ordered Hf0.5Zr0.5O2 [Pc, No. 7], C substituting for O adjacent to C substituting for O, polar orthorhombic phase, alternating Hf and Zr (001) planes, charge state 0, at the O site coordinated by 2 Hf (2.12–2.24 Å) and 2 Zr (2.15–2.26 Å) and the O site coordinated by 2 Hf (2.13–2.25 Å) and 2 Zr (2.13–2.26 Å)
functional: r²SCAN
remark: such values missed their lab check
initial-state O 1s core-level shift ΔEB with respect to the perfect crystal for the atom at 2.7 Å from the defect centre: -0.07 eV
initial-state chemical shift of the O 1s binding energy with respect to the defect-free host, averaged over 2 atoms located 2.9 Å from the center of the defect: 0.08 eV
O 1s binding energy shift from the defect-free crystal in the initial-state approximation, for one atom 3.0 Å from the defect centre (lower value of 2 site types at this distance): -0.12 eV
O 1s BE(defective) − BE(pristine), initial state only, single atom, higher-valued of 2 kinds of site at 3.0 Å from the defect centre: -0.05 eV
initial-state ΔEB(O 1s) w.r.t. perfect crystal (avg. of 2 atoms at r = 3.1 Å from defect center, lower-valued of 2 site types at this r): -0.06 eV
O 1s BE(defective) − BE(pristine), initial state only, single atom, higher-valued of 2 kinds of site at 3.1 Å from the defect centre: 0.04 eV

zircon (ZrSiO4), F substituting for O, charge state +1
functional: r²SCAN
remark: such values missed their lab check
initial-state O 1s core-level shift ΔEB with respect to the perfect crystal for the atom at 3.3 Å from the defect centre: 0.23 eV
initial-state O 1s core-level shift ΔEB with respect to the perfect crystal for the atom at 4.2 Å from the defect centre: 0.56 eV
initial-state O 1s core-level shift ΔEB with respect to the perfect crystal for the atom at 4.4 Å from the defect centre: 0.42 eV